Calculated properties

We ran PW91 on Zr3Fe4Sb2 [P-62m, no. 189] (remark: doubtful: the average over energy may be far from the value at the Fermi level itself, and can even change the other way) and found that its N(E) within ~0.2 eV of EF is 0.806 states/eV per atom.

When TaTi2C2Si [P3m1, no. 156] (+3% shear deformation between [1-100] and [11-20]) is calculated with DFT (PBEsol) (remark: doubtful: the average over energy may be far from the value at the Fermi level itself, and can even change the other way), the N(E) within ~0.4 eV of EF is 0.327 states/eV per atom.

When CsTlTiCl6 [P3m1] is calculated with DFT (r2SCAN), the electron effective mass m* is 2.44 m0.

When a two-dimensional structure of VO2 is calculated with DFT (r2SCAN), the E_vac − EF is 6.72 eV.

Experimentally, Ge (Fd-3m) has a Knoop hardness of 800 kgf/mm² (diamond, 298 K), a longitudinal speed of sound of 5.18 km/s (293 K), a transverse speed of sound of 3.207 km/s (cubic, 0 K) and a Debye temperature of 362 K (value at 0 K). When Ge is calculated with GFN1-xTB (tight binding), the Vickers hardness predicted by an empirical model is 4.996 GPa, the aggregate compressional wave velocity VP is 4.789 km s⁻¹, the speed of sound (shear waves, polycrystal) is 2.587 km s⁻¹ and the Debye temperature derived from elastic moduli is 296.4 K.

We ran DFT (LDA) on cubic perovskite RbMgF3 [Pm-3m, no. 221] and found that its mean atomic volume is 12.6 A^3/atom.

We ran DFT (r2SCAN) on ZrTiV2Co4Si4 [Pm, no. 6] and found that its mean atomic volume is 12.7 A^3/atom.

We ran DFT (r2SCAN) on NiGe2 [Cmce] (-2% biaxial strain in the (001) plane) and found that its N(E) within ~0.4 eV of EF is 0.341 states/eV per atom and its mean in-plane normal stress in the tension-positive convention is -4.949 GPa.

We ran PET-MAD-S 1.6 (machine-learned potential) on In4Sb3As [P-43m] and found that its mean atomic volume is 33.2 A^3/atom.

When NiSe [P4/nmm, no. 129] is calculated with rev-vdW-DF2, the N(E) within ~0.2 eV of EF is 1.135 states/eV per atom and the Fermi-surface average of vF is 3.020 10⁵ m/s.

We ran r²SCAN+rVV10 on SnTiS2Se2 [P2/m, no. 10] and found that its mean atomic volume is 23.0 A^3/atom.

We ran DFT (LDA) on Si2CO6 [C2] (-1% biaxial strain in the (001) plane) and found that its electron effective mass m* is 0.55 m0.

We ran DFT (r2SCAN) on Ca2ZrTiO6 [P4/mmm, no. 123] and found that its mass density is 4.097 g/cm³, its mean distance to the closest neighbouring atom is 2.113 angstrom, its lattice parameter a is 4.009 angstrom, its lattice constant c is 7.951 angstrom and its Ca-site bond length averaged over the 12 nearest neighbours is 2.828 angstrom.

When Mg4V6O13 [C2] is calculated with DFT (r2SCAN), the highest spin magnetic moment among all atomic sites is 2.120 Bohr magnetons.

We ran MACE-MPA-0 (machine-learned potential) on GeSi3C3Sn [P3m1, no. 156] (+0.5% axial strain in the [1-100] direction) (remark: doubtful: it relaxed to a cell whose proportions differ from the given one's by over 8%) and found that its strain-induced change in total energy is 0.138 meV per atom and its axial stress under uniaxial loading (tensile positive) is 0.637 GPa.

When Al6P5As [P3m1, no. 156] is calculated with PET-MAD-S 1.6 (machine-learned potential), the mean atomic volume is 20.9 A^3/atom.

We ran DFT (PBEsol) on SnSi4C5 [P3m1] (-0.75% biaxial strain in the (0001) plane) and found that its lattice parameter a is 3.152 angstrom, its lattice constant c is 13.08 angstrom, its mass density is 4.295 g/cm³, its mean distance to the closest neighbouring atom is 1.898 angstrom, its min. Si–1NN distance is 1.841 angstrom and its maximum distance from Si to its first-shell neighbors is 1.922 angstrom.

When Pb3STe2 [I4/mmm, no. 139] is calculated with DFT (PBEsol), the computed smallest direct gap is 0.184 eV.

We ran SevenNet-l3i5 (machine-learned potential) on MnCoNi6 [P4/mmm, no. 123] (remark: without LO-TO splitting) and found that its highest Γ-point phonon frequency is 288 1/cm.

When WMoS3O [Imma] is calculated with DFT (PBEsol), the E_f is -0.73 eV/atom.

When CoPt3Ni2 [C2/m] (+0.75% biaxial strain in the (001) plane) is calculated with DFT (PBEsol), the N(E) within ~0.2 eV of EF is 1.255 states/eV per atom, the spin polarization near the Fermi level is -64.07 %, the highest spin magnetic moment among all atomic sites is 1.932 Bohr magnetons, the strain-induced change in total energy is 1.763 meV per atom and the mean in-plane normal stress in the tension-positive convention is 2.850 GPa.

When β-Mn2V2O7 [C2/m] (+3% uniaxial strain along [100], other dimensions held) is calculated with DFT (PBE), the electron effective mass m* is 1.41 m0.

When Mg2Cd2Zn3O7 [R3m, no. 160] is calculated with BLYP+D3 (remark: doubtful: the gap is so narrow that the bands may be inverted), the electron effective mass m* is 0.16 m0.

When Co3PtGeSi3 [R3, no. 146] (-0.75% (11-20) biaxial strain) is calculated with DFT (PBE), the N(E) within ~0.2 eV of EF is 0.455 states/eV per atom, the strain-induced change in total energy is 1.323 meV per atom and the mean in-plane normal stress in the tension-positive convention is -2.279 GPa.